r2SCAN-D4//PBE0-D3(BJ) run on gas-phase reaction InH2(NH2) → InH(NH2) + H (remark: not checked against measurements) finished: ΔH_diss(298 K) of the bond = 290.8 kJ mol⁻¹